First-principles data

GLLB-SC run on SnGe3Se4 (Pm) finished: electron band mass = 0.25 mₑ
MACE-MPA-0 (machine-learned potential) run on CuSnO2 (P4mm) (remark: doubtful: it includes the strain energy of another functional's geometry) finished: formation energy from the elements = -0.94 eV per atom
r²SCAN+rVV10 run on TiMoS2Te2 (P-6m2), +1.5% biaxial strain in the (0001) plane, other dimensions held finished: magnetization M = 0.04 μB/atom
PET-OMAD-S+D3(BJ) (machine-learned potential) run on 2H-WSSe (P63mc), +1% (0001) biaxial strain finished: energy relative to the unstrained structure = 3.194 meV atom⁻¹, mean in-plane stress σ∥ (positive = tensile) = 2.863 GPa